Computed values

Formula, Case, Method, Remark, Binding energy (positive if bound) relative to interstitial F 4.7 Å into the amorphous Si3N4 (Fermi level at the VBM of GaN) [eV], Binding energy (positive if bound) relative to interstitial F 4.7 Å into the amorphous Si3N4 (Fermi level at mid-gap of GaN) [eV], Binding energy (positive if bound) relative to interstitial F 4.7 Å into the amorphous Si3N4 (Fermi level at the CBM of GaN) [eV]
nitrogen-vacancy–fluorine complex near the interface of Si3N4-capped polar GaN, "amorphous Si3N4 on GaN(000-1) (N face), interface no. 2, 1.4 Å from the interface into the Si3N4", DFT-HSE06, one site in one model; not checked against measurements, 5.18, 1.97, 0.61